Computed values

the reaction Rh(cyclo[CH2CH2CHCHCH2CHCHCH])* → Rh* + cyclo[CH2CH2CHCHCH2CHCHCH]* on Rh(111)
functional: r2SCAN+rVV10//rev-vdW-DF2
remark: the same calculation in rev-vdW-DF2 missed its lab check; a much lower path may exist; DFT didn't follow the whole path; the slab's lower magnetic state isn't used
activation energy from the adsorbed reactant: 1.01 eV

surface dissociation step C2H6(ad) → 2 CH3(ad) on CoSi2(110), Co/Si termination
functional: optB88-vdW//rev-vdW-DF2
remark: the same calculation in rev-vdW-DF2 missed its lab check
activation energy from the adsorbed reactant: 2.50 eV
transition-state energy referenced to the vapour-phase reactant: 2.18 eV

dissociation of cyclo[CH(CH3)CH2CH2CH2CH2]* into cyclo[C(CH3)CH2CH2CH2CH2]* and H* on the Si-terminated PtSi(011) surface (axes b < a < c)
functional: optB88-vdW//rev-vdW-DF2
remark: the same calculation in rev-vdW-DF2 missed its lab check; further bonds break past the saddle
activation energy from the adsorbed reactant: 1.07 eV
transition-state energy referenced to the vapour-phase reactant: 0.43 eV

elementary step CN* -> C* + N* on the Mo(111) surface
functional: r2SCAN+rVV10//rev-vdW-DF2
remark: the same calculation in rev-vdW-DF2 missed its lab check
activation energy from the adsorbed reactant: 0.86 eV

the reaction Cu(P(CH3)3)(acac)* → Cu(P(CH3)3)* + acac* on Al-terminated θ-CuAl2(001), acac: acetylacetonate
functional: rev-vdW-DF2
remark: this method missed its lab check; a bond is so stretched that an adsorbate may be little more than its pieces; the barrier may be too low, as DFT didn't follow the whole path
activation energy from the adsorbed reactant: 0.18 eV

reaction Ru(EtCp)* → Ru(cyclo[C(CHCH3)CHCHCHCH])* + H* on Ru/Si-terminated CsCl-type RuSi(110)
functional: optB88-vdW//rev-vdW-DF2
remark: the same calculation in rev-vdW-DF2 missed its lab check
activation energy from the adsorbed reactant: 1.11 eV

the reaction cyclo[CH2CH2CH2CH2CHCH]* → cyclo[CH2CH2CH2CHCHCH]* + H* on Al-terminated Al3Ti(110)
functional: rev-vdW-DF2
remark: this method missed its lab check
activation energy from the adsorbed reactant: 1.07 eV
transition-state energy referenced to the vapour-phase reactant: 0.48 eV

surface reaction CH3NH_ads → CH2NH_ads + H_ads on NiSi(010) terminated by both Ni and Si atoms (axis convention b < a < c)
functional: optB88-vdW//rev-vdW-DF2
remark: the same calculation in rev-vdW-DF2 missed its lab check; the barrier may be too low, as DFT didn't follow the whole path
activation energy from the adsorbed reactant: 0.79 eV

fragmentation of surface-bound Mo(NH)F4 into surface-bound MoF4 and NH on the (001) face of beta-Mo2N terminated by molybdenum and nitrogen
functional: RPBE//rev-vdW-DF2
activation energy from the adsorbed reactant: 1.64 eV

the reaction CH3CH2CH* → CH3CH2C* + H* on Al-terminated RuAl(100)
functional: RPBE//rev-vdW-DF2
activation energy from the adsorbed reactant: 1.68 eV

reaction SiO* → O* + Si* on Si-terminated TaSi2(10-12)
functional: optB88-vdW//rev-vdW-DF2
remark: the same calculation in rev-vdW-DF2 missed its lab check
activation energy from the adsorbed reactant: 0.38 eV
transition-state energy referenced to the vapour-phase reactant: -2.20 eV

the reaction Al(CH3)2Cl* → Al(CH3)2* + Cl* on Al/Rh-terminated RhAl(110)
functional: rev-vdW-DF2
remark: this method missed its lab check
activation energy from the adsorbed reactant: 0.09 eV
transition-state energy referenced to the vapour-phase reactant: -1.53 eV

the reaction Co(tmeda)* → Co(CH3N(CH3)CH2CHN(CH3)CH3)* + H* on Al/Co-terminated CoAl(110), tmeda: tetramethylethylenediamine
functional: rev-vdW-DF2
remark: this method missed its lab check; the barrier may be too low, as DFT didn't follow the whole path
activation energy from the adsorbed reactant: 0.99 eV

Al(C2H5)Cl(a) → AlCl(a) + C2H5(a), NiAl(110), Al/Ni termination
functional: optB88-vdW//rev-vdW-DF2
remark: the same calculation in rev-vdW-DF2 missed its lab check
activation energy from the adsorbed reactant: 0.74 eV

surface reaction SiBr3CH3(a) → SiBr2CH3(a) + Br(a) on the Si termination of TiSi(210) (unit cell axes b < c < a)
functional: optB88-vdW//rev-vdW-DF2
remark: the same calculation in rev-vdW-DF2 missed its lab check
activation energy from the adsorbed reactant: 0.19 eV
transition-state energy referenced to the vapour-phase reactant: -0.68 eV

reaction cyclo[CH2CH2CH2CH2CHCH]* → cyclo[CH2CH2CH2CHCHCH]* + H* on Si-terminated Mo5Si3(110)
functional: rev-vdW-DF2
remark: this method missed its lab check
activation energy from the adsorbed reactant: 0.76 eV
transition-state energy referenced to the vapour-phase reactant: -0.69 eV

splitting of chemisorbed CH3 into adsorbed CH2 and a hydrogen adatom on Al-terminated Al3Ta(110)
functional: rev-vdW-DF2
remark: this method missed its lab check
activation energy from the adsorbed reactant: 1.52 eV

bond scission of adsorbed SiH2CH3 that gives SiHCH3* and H* on ruthenium (0001)
functional: r2SCAN+rVV10//rev-vdW-DF2
remark: the same calculation in rev-vdW-DF2 missed its lab check; a bond is so stretched that an adsorbate may be little more than its pieces
activation energy from the adsorbed reactant: 0.18 eV

bond scission of adsorbed CH2CN that gives CHCN* and H* on cobalt (0001)
functional: RPBE//rev-vdW-DF2
activation energy from the adsorbed reactant: 0.96 eV

HF* → F* + H* on Si-terminated NbSi2(10-12)
functional: optB88-vdW//rev-vdW-DF2
remark: the same calculation in rev-vdW-DF2 missed its lab check
activation energy from the adsorbed reactant: 0.15 eV
transition-state energy referenced to the vapour-phase reactant: -0.08 eV

Cu(CF3C(O)CC(CF3)O)* → Cu* + CF3C(O)CC(CF3)O* on Cu(111)
functional: rev-vdW-DF2
remark: this method missed its lab check
activation energy from the adsorbed reactant: 0.18 eV

the reaction CHNH* → CNH* + H* on Al/Sc-terminated Al3Sc(111)
functional: r2SCAN+rVV10//rev-vdW-DF2
remark: the same calculation in rev-vdW-DF2 missed its lab check
activation energy from the adsorbed reactant: 1.71 eV

the reaction Ti(CH3C(CH2)CH3)(N(CH3)2)2Cl* → Ti(N(CH3)2)2Cl* + CH3C(CH2)CH3* on Al-terminated γ-TiAl(110)
functional: optB88-vdW//rev-vdW-DF2
remark: the same calculation in rev-vdW-DF2 missed its lab check; the program warned about an electronic state
activation energy from the adsorbed reactant: 0.55 eV

splitting of chemisorbed MoO(OH)Br2 into adsorbed MoO2Br2 and a hydrogen adatom on Si-terminated Mo3Si(110)
functional: rev-vdW-DF2
remark: this method missed its lab check
activation energy from the adsorbed reactant: 1.20 eV